Relaxed structures from a DFT study of the reaction O-ZnMe* + H2O → O-Zn(OH)* + CH4 (co-reactant's ligand exchange; following O-H* + ZnMe2 → O-ZnMe* + CH4; the grafted Zn is bonded to one O and two OH of the surface) on hydroxylated β-Ga2O3(010), with 5.8 terminal OH and 5.8 bridging OH per nm²

They can include metastable forms and reference structures, such as a clean host or a free molecule. Learned potentials proposed many of the starting structures, and made any amorphous part.

A slab (CGa48H34O88Zn), relaxed in r2SCAN+rVV10 with the first 64 atoms held:
172
Lattice="11.595 0 0 -2.9132 11.8541 0 0 0 27.5" pbc="T T F"
H 0.086 2.013 6
H 5.876 2.017 6.003
H 3.481 5.823 6.08
H 9.279 5.826 6.08
H 0.776 6.104 6.14
H 6.575 6.106 6.142
H 3.143 9.469 6.338
H 8.938 9.467 6.337
O 2.661 6.245 6.365
O 8.458 6.245 6.366
O -0.102 5.953 6.536
O 5.697 5.956 6.537
O 2.764 10.25 6.752
O 8.56 10.249 6.751
O -0.211 1.915 6.909
O 5.583 1.913 6.912
H -0.789 7.461 7.334
H 5.008 7.463 7.335
H 4.661 0.448 7.402
H 10.461 0.448 7.402
H -1.98 11.414 7.382
H 3.818 11.414 7.382
H 4.384 3.201 7.571
H 10.173 3.206 7.567
Ga 0.117 4.928 8.009
Ga 5.914 4.929 8.009
Ga 2.827 6.977 7.999
Ga 8.624 6.977 8
O 1.466 0.061 8.066
O 7.263 0.061 8.067
O -1.32 7.886 8.054
O 4.477 7.888 8.054
O 1.3 11.826 8.139
O 7.098 11.827 8.137
O 1.547 3.789 8.156
O 7.344 3.789 8.156
O 4.306 3.982 8.152
O 10.102 3.982 8.155
O 1.374 8.075 8.207
O 7.172 8.075 8.207
Ga 1.709 9.922 8.244
Ga 7.506 9.922 8.243
Ga 1.116 1.959 8.26
Ga 6.912 1.959 8.261
Ga 2.921 4.041 9.534
Ga 8.717 4.042 9.535
Ga 4.236 1.048 9.645
Ga 10.034 1.049 9.644
O 2.686 2.036 9.598
O 8.483 2.036 9.598
O 0.06 5.902 9.586
O 5.857 5.903 9.587
O 2.857 5.961 9.554
O 8.654 5.961 9.555
Ga -0.029 7.827 9.558
Ga 5.768 7.827 9.558
O 0.17 9.835 9.603
O 5.967 9.835 9.604
Ga -1.381 10.825 9.586
Ga 4.416 10.825 9.586
O 2.834 9.941 9.747
O 8.632 9.941 9.747
O 0.026 1.931 9.768
O 5.823 1.93 9.769
O -1.292 7.881 11.04
O 4.504 7.883 11.042
O 1.543 3.849 11.142
O 7.338 3.846 11.131
O 4.151 3.979 11.052
O 9.946 3.977 11.051
Ga -0.036 4.837 11.071
Ga 5.763 4.845 11.078
Ga 2.899 7.002 11.07
Ga 8.695 7.004 11.071
O 1.329 8.012 11.138
O 7.129 8.015 11.136
O 4.274 0.046 11.186
O 10.073 0.05 11.187
Ga 1.328 1.874 11.223
Ga 7.127 1.87 11.215
Ga 1.546 9.989 11.207
Ga 7.347 9.994 11.214
O -1.399 11.82 11.154
O 4.391 11.815 11.154
Ga 2.998 4.043 12.574
Ga 8.775 4.044 12.566
O 0.048 5.898 12.574
O 5.832 5.898 12.58
O 2.822 5.964 12.594
O 8.614 5.961 12.588
Ga -0.13 7.817 12.566
Ga 5.678 7.815 12.564
O 0.087 9.806 12.645
O 5.893 9.804 12.643
Ga 4.348 1.061 12.727
Ga 10.155 1.06 12.733
O 5.964 1.922 12.745
O 2.775 2.06 12.663
O 8.574 2.05 12.653
O 2.702 9.936 12.739
O 8.506 9.959 12.746
Ga -1.478 10.823 12.712
Ga 4.319 10.801 12.7
O 0.176 1.919 12.753
O 4.283 3.987 14.033
O 10.081 4.001 14.012
O -1.418 7.849 14.019
O 4.387 7.899 14.029
O 7.44 3.903 14.147
Ga 0.07 4.891 14.095
Ga 5.872 4.896 14.13
Ga 2.81 7.004 14.108
Ga 8.593 6.955 14.133
O 1.231 7.95 14.145
O 7.066 7.978 14.131
Ga 7.218 1.891 14.226
O 1.629 3.907 14.195
Ga 1.431 9.956 14.218
Ga 7.242 9.964 14.236
O 4.283 0.033 14.254
O 10.065 0.035 14.261
Ga 1.424 1.896 14.269
O -1.424 11.83 14.27
O 4.374 11.809 14.25
Ga 3.171 4.023 15.531
Ga 8.975 4 15.518
Ga -0.307 7.848 15.531
Ga 5.555 7.793 15.505
O 2.824 2.162 15.631
O 8.565 2.156 15.633
O 2.838 5.941 15.633
O 0.094 5.951 15.617
O 5.871 5.951 15.58
O 0.047 9.696 15.591
O 5.838 9.662 15.619
O 0.036 1.958 15.669
O 5.883 2.002 15.709
O 8.642 5.899 15.674
O 2.744 9.835 15.722
Ga 4.259 1.04 15.808
Ga 10.007 1.036 15.821
O 8.537 9.909 15.751
Ga -1.399 10.804 15.814
Ga 4.385 10.763 15.784
H -0.033 2.743 16.244
H -0.374 5.465 16.338
H 3.327 6.373 16.363
H 9.17 6.401 16.362
H 6.442 1.751 16.465
H 2.202 10.207 16.451
H 7.999 10.317 16.47
O 10.292 4.038 16.873
O -1.361 7.528 17.024
O 4.026 4.246 17.188
O 4.699 7.401 17.177
O 4.455 0.039 17.304
O 4.408 11.716 17.326
O 7.27 11.847 17.285
H -1.741 8.309 17.435
O -1.208 11.535 17.447
Zn 5.674 5.472 17.46
H 0.911 0.148 17.732
H 4.043 3.46 17.741
H 0.655 11.734 17.677
H 3.523 11.727 17.723
H 6.401 11.724 17.699
H 9.964 4.093 17.776
H 4.564 8.101 17.821
H 7.389 3.933 18.524
C 7.007 4.932 18.768
H 7.853 5.625 18.768
H 6.618 4.882 19.786

A slab (CGa48H36O89Zn), relaxed in r2SCAN+rVV10 with the first 64 atoms held:
175
Lattice="11.595 0 0 -2.9132 11.8541 0 0 0 27.5" pbc="T T F"
H 0.086 2.013 6
H 5.876 2.017 6.003
H 3.481 5.823 6.08
H 9.279 5.826 6.08
H 0.776 6.104 6.14
H 6.575 6.106 6.142
H 3.143 9.469 6.338
H 8.938 9.467 6.337
O 2.661 6.245 6.365
O 8.458 6.245 6.366
O -0.102 5.953 6.536
O 5.697 5.956 6.537
O 2.764 10.25 6.752
O 8.56 10.249 6.751
O -0.211 1.915 6.909
O 5.583 1.913 6.912
H -0.789 7.461 7.334
H 5.008 7.463 7.335
H 4.661 0.448 7.402
H 10.461 0.448 7.402
H -1.98 11.414 7.382
H 3.818 11.414 7.382
H 4.384 3.201 7.571
H 10.173 3.206 7.567
Ga 0.117 4.928 8.009
Ga 5.914 4.929 8.009
Ga 2.827 6.977 7.999
Ga 8.624 6.977 8
O 1.466 0.061 8.066
O 7.263 0.061 8.067
O -1.32 7.886 8.054
O 4.477 7.888 8.054
O 1.3 11.826 8.139
O 7.098 11.827 8.137
O 1.547 3.789 8.156
O 7.344 3.789 8.156
O 4.306 3.982 8.152
O 10.102 3.982 8.155
O 1.374 8.075 8.207
O 7.172 8.075 8.207
Ga 1.709 9.922 8.244
Ga 7.506 9.922 8.243
Ga 1.116 1.959 8.26
Ga 6.912 1.959 8.261
Ga 2.921 4.041 9.534
Ga 8.717 4.042 9.535
Ga 4.236 1.048 9.645
Ga 10.034 1.049 9.644
O 2.686 2.036 9.598
O 8.483 2.036 9.598
O 0.06 5.902 9.586
O 5.857 5.903 9.587
O 2.857 5.961 9.554
O 8.654 5.961 9.555
Ga -0.029 7.827 9.558
Ga 5.768 7.827 9.558
O 0.17 9.835 9.603
O 5.967 9.835 9.604
Ga -1.381 10.825 9.586
Ga 4.416 10.825 9.586
O 2.834 9.941 9.747
O 8.632 9.941 9.747
O 0.026 1.931 9.768
O 5.823 1.93 9.769
O 9.947 3.973 11.048
O 7.337 3.849 11.115
O 1.54 3.857 11.142
O 4.148 3.986 11.057
Ga -0.042 4.843 11.075
Ga 5.764 4.848 11.079
Ga 2.906 7.002 11.074
Ga 8.701 7.013 11.064
O -1.283 7.885 11.052
O 4.517 7.875 11.065
O 1.334 8.01 11.138
O 7.131 8.014 11.141
O 4.273 0.04 11.183
O 10.072 0.042 11.18
Ga 1.326 1.877 11.22
Ga 7.126 1.871 11.208
Ga 1.548 9.983 11.207
Ga 7.348 9.985 11.214
O -1.399 11.821 11.154
O 4.389 11.814 11.151
O 8.568 2.046 12.634
Ga 8.76 4.043 12.552
Ga 2.984 4.059 12.572
O 0.048 5.903 12.58
O 5.847 5.885 12.592
O 2.828 5.98 12.607
O 8.636 5.962 12.572
Ga -0.113 7.818 12.584
Ga 5.687 7.803 12.608
O 0.092 9.806 12.642
O 5.891 9.797 12.65
Ga 4.335 1.068 12.713
Ga 10.149 1.065 12.715
O 0.169 1.923 12.744
O 5.946 1.929 12.722
O 2.767 2.072 12.659
O 2.716 9.913 12.74
O 8.505 9.964 12.75
Ga -1.476 10.823 12.712
Ga 4.321 10.801 12.695
O 10.071 4.005 13.998
O 7.407 3.867 14.095
O 4.249 4.001 14.054
Ga 0.055 4.908 14.108
Ga 5.845 4.87 14.127
Ga 8.638 6.945 14.119
Ga 2.849 7.022 14.131
O 4.482 7.808 14.13
O -1.395 7.854 14.062
O 7.111 7.978 14.139
O 4.288 0.043 14.239
O 10.051 0.051 14.246
Ga 7.194 1.891 14.203
O 1.601 3.908 14.196
O 1.252 7.95 14.162
Ga 1.439 9.963 14.211
Ga 7.224 9.979 14.223
O 4.355 11.819 14.237
Ga 1.408 1.896 14.258
O -1.431 11.837 14.265
Ga 3.109 4.023 15.534
Ga 8.977 3.976 15.497
O 2.801 2.154 15.623
O 8.538 2.154 15.621
O 8.492 5.829 15.634
O 2.796 5.93 15.638
O 6.011 5.868 15.646
O 0.005 5.957 15.63
Ga 5.713 7.788 15.645
Ga -0.284 7.871 15.584
O 0.063 9.738 15.558
O 5.824 9.691 15.591
O 0.022 1.964 15.664
O 5.864 2.025 15.694
O 2.739 9.848 15.725
Ga 4.25 1.046 15.792
Ga 9.987 1.057 15.798
H 7.462 5.826 15.752
O 8.492 10.028 15.793
Ga -1.385 10.816 15.816
Ga 4.374 10.771 15.772
H -0.031 2.736 16.257
H -0.486 5.478 16.342
H 6.425 1.778 16.45
H 3.282 6.384 16.366
H 2.195 10.233 16.445
H 7.971 10.595 16.445
H 7.891 8.704 16.726
O 10.264 4.021 16.87
O 4.553 7.287 17.135
O 7.337 7.957 17.051
O 3.918 4.217 17.221
H 7.987 7.244 17.157
O -1.185 7.788 17.176
O 10.185 -0.001 17.257
O 4.466 0.067 17.3
O 4.425 11.73 17.311
O -1.171 11.532 17.456
Zn 5.485 5.457 17.568
H 3.97 3.403 17.73
H -1.035 8.566 17.721
H 3.548 11.749 17.722
H 6.403 11.68 17.655
H 0.665 11.755 17.672
H 0.959 0.151 17.76
H 9.915 4.177 17.753
H 4.425 7.942 17.828
H 7.276 3.913 18.49
C 6.881 4.887 18.804
H 7.716 5.592 18.838
H 6.521 4.765 19.827

A slab (CGa48H36O89Zn), relaxed in r2SCAN+rVV10 with the first 64 atoms held:
175
Lattice="11.595 0 0 -2.9132 11.8541 0 0 0 27.5" pbc="T T F"
H 0.086 2.013 6
H 5.876 2.017 6.003
H 3.481 5.823 6.08
H 9.279 5.826 6.08
H 0.776 6.104 6.14
H 6.575 6.106 6.142
H 3.143 9.469 6.338
H 8.938 9.467 6.337
O 2.661 6.245 6.365
O 8.458 6.245 6.366
O -0.102 5.953 6.536
O 5.697 5.956 6.537
O 2.764 10.25 6.752
O 8.56 10.249 6.751
O -0.211 1.915 6.909
O 5.583 1.913 6.912
H -0.789 7.461 7.334
H 5.008 7.463 7.335
H 4.661 0.448 7.402
H 10.461 0.448 7.402
H -1.98 11.414 7.382
H 3.818 11.414 7.382
H 4.384 3.201 7.571
H 10.173 3.206 7.567
Ga 0.117 4.928 8.009
Ga 5.914 4.929 8.009
Ga 2.827 6.977 7.999
Ga 8.624 6.977 8
O 1.466 0.061 8.066
O 7.263 0.061 8.067
O -1.32 7.886 8.054
O 4.477 7.888 8.054
O 1.3 11.826 8.139
O 7.098 11.827 8.137
O 1.547 3.789 8.156
O 7.344 3.789 8.156
O 4.306 3.982 8.152
O 10.102 3.982 8.155
O 1.374 8.075 8.207
O 7.172 8.075 8.207
Ga 1.709 9.922 8.244
Ga 7.506 9.922 8.243
Ga 1.116 1.959 8.26
Ga 6.912 1.959 8.261
Ga 2.921 4.041 9.534
Ga 8.717 4.042 9.535
Ga 4.236 1.048 9.645
Ga 10.034 1.049 9.644
O 2.686 2.036 9.598
O 8.483 2.036 9.598
O 0.06 5.902 9.586
O 5.857 5.903 9.587
O 2.857 5.961 9.554
O 8.654 5.961 9.555
Ga -0.029 7.827 9.558
Ga 5.768 7.827 9.558
O 0.17 9.835 9.603
O 5.967 9.835 9.604
Ga -1.381 10.825 9.586
Ga 4.416 10.825 9.586
O 2.834 9.941 9.747
O 8.632 9.941 9.747
O 0.026 1.931 9.768
O 5.823 1.93 9.769
O 9.948 3.972 11.047
O -1.284 7.885 11.047
O 7.336 3.849 11.117
O 1.542 3.858 11.143
O 4.15 3.989 11.058
Ga -0.041 4.843 11.077
Ga 5.766 4.851 11.084
Ga 2.904 7.001 11.073
Ga 8.7 7.016 11.061
O 4.515 7.872 11.063
O 1.333 8.01 11.136
O 7.128 8.012 11.141
O 4.271 0.042 11.184
O 10.069 0.044 11.182
Ga 1.325 1.88 11.22
Ga 7.124 1.87 11.21
Ga 1.548 9.985 11.207
Ga 7.344 9.986 11.21
O -1.397 11.824 11.153
O 4.389 11.813 11.152
Ga 8.761 4.044 12.55
O 8.567 2.05 12.636
Ga 2.989 4.062 12.572
O 0.051 5.905 12.58
O 5.845 5.884 12.602
O 2.827 5.98 12.609
O 8.628 5.959 12.564
Ga -0.112 7.82 12.576
Ga 5.679 7.802 12.607
O 0.09 9.807 12.641
O 5.889 9.793 12.648
Ga 4.333 1.067 12.716
Ga 10.147 1.066 12.719
O 0.168 1.925 12.743
O 5.945 1.928 12.726
O 2.767 2.079 12.665
O 2.713 9.911 12.74
O 8.505 9.957 12.738
Ga -1.48 10.822 12.706
Ga 4.319 10.798 12.695
O 10.078 4.017 13.994
O -1.41 7.85 14.034
O 7.404 3.865 14.106
O 4.252 4.009 14.061
Ga 0.054 4.932 14.122
Ga 5.85 4.883 14.149
Ga 8.623 6.941 14.11
Ga 2.84 7.029 14.129
O 4.473 7.813 14.128
O 7.095 7.966 14.149
O 4.285 0.038 14.24
O 10.048 0.043 14.241
Ga 7.194 1.888 14.209
O 1.593 3.918 14.21
O 1.24 7.951 14.156
Ga 1.432 9.956 14.212
Ga 7.229 9.975 14.218
O 4.353 11.816 14.236
Ga 1.4 1.898 14.259
O -1.424 11.839 14.257
Ga 3.102 4.026 15.529
Ga 8.979 3.96 15.485
O 8.554 2.139 15.614
O 2.8 2.158 15.625
O 8.519 5.824 15.621
O 2.789 5.936 15.64
Ga 5.713 7.807 15.637
Ga -0.349 7.889 15.574
O 0.054 9.733 15.566
O 5.825 9.7 15.59
O 0.019 1.947 15.66
O 5.87 2.005 15.713
O 5.996 5.879 15.676
O -0.013 5.991 15.653
O 2.733 9.846 15.728
O 8.525 9.956 15.7
Ga 4.245 1.045 15.79
Ga 9.995 1.015 15.815
H 7.52 5.858 15.811
Ga -1.408 10.816 15.805
Ga 4.371 10.773 15.772
H -0.052 2.73 16.238
H 6.434 1.699 16.448
H -0.513 5.498 16.35
H 3.275 6.402 16.359
H 2.185 10.232 16.443
H 7.991 10.28 16.458
O 10.283 4.023 16.851
H 8.314 7.957 17.005
O 4.543 7.344 17.124
O -1.386 7.858 17.109
O 3.918 4.215 17.223
O 7.342 7.915 17.179
O 10.173 0.017 17.306
O 4.42 0.059 17.301
O 4.37 11.757 17.3
O -1.231 11.491 17.466
Zn 5.43 5.472 17.569
H 3.96 3.399 17.73
H -1.182 8.611 17.675
H 0.614 11.749 17.661
H 3.49 11.734 17.707
H 6.39 11.731 17.708
H 0.872 0.067 17.765
H 9.954 4.075 17.752
H 7.246 7.205 17.83
H 4.363 8.019 17.784
H 7.785 5.27 18.603
C 6.758 5.233 18.985
H 6.636 4.255 19.458
H 6.682 5.979 19.781

A slab (CGa48H36O89Zn), relaxed in r2SCAN+rVV10 with the first 64 atoms held:
175
Lattice="11.595 0 0 -2.9132 11.8541 0 0 0 27.5" pbc="T T F"
H 0.086 2.013 6
H 5.876 2.017 6.003
H 3.481 5.823 6.08
H 9.279 5.826 6.08
H 0.776 6.104 6.14
H 6.575 6.106 6.142
H 3.143 9.469 6.338
H 8.938 9.467 6.337
O 2.661 6.245 6.365
O 8.458 6.245 6.366
O -0.102 5.953 6.536
O 5.697 5.956 6.537
O 2.764 10.25 6.752
O 8.56 10.249 6.751
O -0.211 1.915 6.909
O 5.583 1.913 6.912
H -0.789 7.461 7.334
H 5.008 7.463 7.335
H 4.661 0.448 7.402
H 10.461 0.448 7.402
H -1.98 11.414 7.382
H 3.818 11.414 7.382
H 4.384 3.201 7.571
H 10.173 3.206 7.567
Ga 0.117 4.928 8.009
Ga 5.914 4.929 8.009
Ga 2.827 6.977 7.999
Ga 8.624 6.977 8
O 1.466 0.061 8.066
O 7.263 0.061 8.067
O -1.32 7.886 8.054
O 4.477 7.888 8.054
O 1.3 11.826 8.139
O 7.098 11.827 8.137
O 1.547 3.789 8.156
O 7.344 3.789 8.156
O 4.306 3.982 8.152
O 10.102 3.982 8.155
O 1.374 8.075 8.207
O 7.172 8.075 8.207
Ga 1.709 9.922 8.244
Ga 7.506 9.922 8.243
Ga 1.116 1.959 8.26
Ga 6.912 1.959 8.261
Ga 2.921 4.041 9.534
Ga 8.717 4.042 9.535
Ga 4.236 1.048 9.645
Ga 10.034 1.049 9.644
O 2.686 2.036 9.598
O 8.483 2.036 9.598
O 0.06 5.902 9.586
O 5.857 5.903 9.587
O 2.857 5.961 9.554
O 8.654 5.961 9.555
Ga -0.029 7.827 9.558
Ga 5.768 7.827 9.558
O 0.17 9.835 9.603
O 5.967 9.835 9.604
Ga -1.381 10.825 9.586
Ga 4.416 10.825 9.586
O 2.834 9.941 9.747
O 8.632 9.941 9.747
O 0.026 1.931 9.768
O 5.823 1.93 9.769
O 9.945 3.975 11.05
O 4.507 7.884 11.041
O 7.338 3.845 11.129
O 1.544 3.851 11.139
O 4.151 3.979 11.051
Ga -0.038 4.836 11.068
Ga 5.763 4.842 11.075
Ga 2.898 7.007 11.066
Ga 8.701 7.003 11.074
O -1.288 7.88 11.051
O 1.328 8.011 11.139
O 7.133 8.014 11.136
O 4.271 0.046 11.187
O 10.076 0.05 11.188
Ga 1.328 1.875 11.221
Ga 7.126 1.867 11.214
Ga 1.544 9.986 11.206
Ga 7.35 9.994 11.215
O -1.402 11.82 11.154
O 4.393 11.812 11.155
Ga 8.769 4.044 12.562
Ga 2.993 4.051 12.569
O 0.045 5.891 12.572
O 5.843 5.897 12.574
O 2.825 5.97 12.592
O 8.624 5.965 12.593
Ga -0.132 7.813 12.593
Ga 5.69 7.812 12.557
O 0.088 9.808 12.643
O 5.898 9.801 12.645
Ga 4.343 1.061 12.728
Ga 10.155 1.065 12.731
O 0.172 1.934 12.749
O 5.957 1.924 12.74
O 8.567 2.045 12.65
O 2.772 2.067 12.662
O 2.7 9.933 12.737
O 8.51 9.953 12.75
Ga -1.477 10.823 12.712
Ga 4.319 10.794 12.7
O 4.271 4.01 14.033
O 10.068 3.98 14.009
O 4.41 7.881 14.023
O 7.431 3.896 14.137
Ga 0.05 4.881 14.088
Ga 5.873 4.896 14.122
Ga 2.818 7.021 14.098
Ga 8.629 6.96 14.141
O -1.377 7.836 14.07
O 1.232 7.939 14.145
O 7.088 7.976 14.142
Ga 7.207 1.883 14.219
O 1.627 3.922 14.198
Ga 1.416 9.963 14.211
Ga 7.25 9.966 14.24
O 4.285 0.04 14.261
O 10.065 0.038 14.259
Ga 1.421 1.902 14.262
O -1.436 11.843 14.259
O 4.366 11.802 14.251
Ga 3.158 4.026 15.523
Ga 8.95 3.993 15.508
Ga 5.585 7.799 15.495
O 8.545 2.148 15.632
O 2.815 2.167 15.62
O 0.043 5.885 15.636
O 5.848 5.942 15.579
Ga -0.236 7.853 15.622
O 0.038 9.73 15.567
O 5.845 9.668 15.614
O 0.026 1.964 15.664
O 5.868 2.022 15.691
O 8.617 5.883 15.669
O 2.838 5.989 15.679
O 2.78 9.772 15.654
Ga 4.251 1.042 15.817
Ga 9.995 1.041 15.816
O 8.536 9.928 15.776
Ga -1.397 10.827 15.813
Ga 4.38 10.758 15.785
H -0.027 2.735 16.256
H -0.468 5.378 16.318
H 3.519 6.369 16.283
H 9.16 6.396 16.349
H 6.42 1.812 16.463
H 2.25 9.872 16.461
H 7.993 10.364 16.478
O 10.239 4.024 16.898
H 1.702 6.902 16.928
O -1.497 7.561 17.003
H 9.521 8.319 17.149
O 4.001 4.25 17.189
O 4.728 7.393 17.169
O 1.249 7.73 17.183
O 10.166 0.002 17.284
O 4.467 0.157 17.372
Zn 5.692 5.445 17.448
O -1.205 11.581 17.435
O 4.378 11.658 17.351
H 0.912 0.193 17.715
H 4.042 3.444 17.712
H 3.471 11.729 17.691
H 6.383 11.726 17.695
H 0.667 11.811 17.725
H 9.876 4.073 17.787
H 4.513 8.094 17.792
H 0.631 7.509 17.894
H 7.372 3.887 18.54
C 7.002 4.892 18.772
H 7.855 5.577 18.771
H 6.601 4.858 19.786

A slab (CGa48H36O89Zn), relaxed in r2SCAN+rVV10 with the first 64 atoms held:
175
Lattice="11.595 0 0 -2.9132 11.8541 0 0 0 27.5" pbc="T T F"
H 0.086 2.013 6
H 5.876 2.017 6.003
H 3.481 5.823 6.08
H 9.279 5.826 6.08
H 0.776 6.104 6.14
H 6.575 6.106 6.142
H 3.143 9.469 6.338
H 8.938 9.467 6.337
O 2.661 6.245 6.366
O 8.458 6.245 6.366
O -0.102 5.953 6.536
O 5.697 5.956 6.538
O 2.764 10.25 6.752
O 8.56 10.249 6.75
O -0.211 1.915 6.909
O 5.583 1.913 6.912
H -0.789 7.461 7.334
H 5.008 7.463 7.335
H 4.661 0.448 7.402
H 10.461 0.448 7.402
H -1.98 11.414 7.382
H 3.818 11.414 7.382
H 4.384 3.201 7.571
H 10.173 3.206 7.567
Ga 0.117 4.928 8.009
Ga 5.914 4.929 8.009
Ga 2.827 6.977 7.999
Ga 8.624 6.977 8
O 1.466 0.061 8.066
O 7.262 0.062 8.067
O -1.32 7.886 8.054
O 4.476 7.888 8.054
O 1.3 11.826 8.138
O 7.098 11.827 8.137
O 1.547 3.789 8.156
O 7.344 3.789 8.156
O 4.306 3.982 8.152
O 10.102 3.982 8.155
O 1.374 8.075 8.206
O 7.172 8.075 8.206
Ga 1.709 9.922 8.244
Ga 7.506 9.922 8.244
Ga 1.116 1.959 8.26
Ga 6.912 1.959 8.261
Ga 2.921 4.041 9.534
Ga 8.717 4.042 9.535
Ga 4.236 1.048 9.644
Ga 10.034 1.049 9.644
O 2.686 2.036 9.598
O 8.483 2.036 9.598
O 0.06 5.902 9.586
O 5.857 5.903 9.587
O 2.857 5.961 9.554
O 8.654 5.961 9.554
Ga -0.03 7.827 9.558
Ga 5.768 7.827 9.558
O 0.17 9.834 9.603
O 5.967 9.835 9.604
Ga -1.381 10.825 9.586
Ga 4.416 10.825 9.586
O 2.834 9.941 9.747
O 8.632 9.941 9.747
O 0.026 1.931 9.768
O 5.823 1.93 9.769
O 9.949 3.972 11.047
O -1.284 7.885 11.047
O 7.336 3.849 11.117
O 1.542 3.858 11.143
O 4.15 3.989 11.058
Ga -0.041 4.843 11.077
Ga 5.766 4.851 11.084
Ga 2.904 7.001 11.074
Ga 8.7 7.016 11.06
O 4.514 7.873 11.064
O 1.333 8.01 11.136
O 7.128 8.012 11.141
O 4.272 0.042 11.184
O 10.071 0.043 11.182
Ga 1.325 1.88 11.221
Ga 7.124 1.87 11.21
Ga 1.548 9.985 11.207
Ga 7.345 9.985 11.211
O -1.397 11.824 11.153
O 4.389 11.813 11.152
Ga 8.762 4.043 12.55
O 8.567 2.05 12.636
Ga 2.99 4.062 12.573
O 0.051 5.905 12.58
O 5.845 5.885 12.602
O 2.827 5.98 12.609
O 8.628 5.959 12.563
Ga -0.112 7.819 12.576
Ga 5.678 7.802 12.608
O 0.09 9.807 12.641
O 5.89 9.793 12.648
Ga 4.333 1.066 12.716
Ga 10.147 1.066 12.719
O 0.168 1.924 12.743
O 5.945 1.927 12.726
O 2.767 2.079 12.665
O 2.713 9.912 12.74
O 8.505 9.958 12.738
Ga -1.479 10.822 12.707
Ga 4.32 10.798 12.695
O 10.078 4.016 13.994
O -1.41 7.85 14.034
O 7.404 3.864 14.106
O 4.253 4.009 14.061
Ga 0.055 4.932 14.122
Ga 5.85 4.883 14.148
Ga 8.623 6.941 14.11
Ga 2.84 7.029 14.13
O 4.474 7.812 14.129
O 7.095 7.966 14.149
O 4.285 0.037 14.24
O 10.049 0.043 14.242
Ga 7.194 1.888 14.209
O 1.593 3.918 14.209
O 1.24 7.951 14.156
Ga 1.433 9.956 14.212
Ga 7.229 9.975 14.219
O 4.352 11.816 14.235
Ga 1.4 1.898 14.26
O -1.423 11.839 14.258
Ga 3.102 4.026 15.529
Ga 8.979 3.96 15.485
O 8.554 2.139 15.614
O 2.8 2.158 15.625
O 8.518 5.823 15.62
O 2.789 5.935 15.64
Ga 5.715 7.807 15.638
Ga -0.349 7.889 15.574
O 0.054 9.732 15.567
O 5.825 9.7 15.591
O 0.019 1.949 15.661
O 5.87 2.005 15.712
O 5.998 5.878 15.675
O -0.012 5.991 15.653
O 2.734 9.846 15.728
O 8.525 9.958 15.702
Ga 4.245 1.045 15.79
Ga 9.995 1.016 15.815
H 7.518 5.857 15.808
Ga -1.408 10.815 15.805
Ga 4.371 10.774 15.772
H -0.051 2.731 16.239
H -0.514 5.497 16.349
H 6.434 1.698 16.447
H 3.277 6.4 16.359
H 2.185 10.233 16.443
H 7.99 10.285 16.459
O 10.281 4.025 16.853
H 8.311 7.959 17.001
O 4.546 7.34 17.127
O -1.389 7.857 17.108
O 3.918 4.214 17.223
O 7.339 7.916 17.177
O 10.173 0.016 17.305
O 4.421 0.058 17.3
O 4.369 11.76 17.298
O -1.229 11.492 17.466
Zn 5.435 5.467 17.568
H 3.957 3.399 17.732
H -1.181 8.606 17.677
H 0.615 11.748 17.66
H 3.49 11.736 17.706
H 6.39 11.73 17.708
H 0.875 0.07 17.765
H 9.948 4.085 17.752
H 7.244 7.202 17.824
H 4.365 8.014 17.787
H 7.789 5.366 18.648
C 6.759 5.199 18.985
H 6.714 4.167 19.341
H 6.594 5.842 19.853
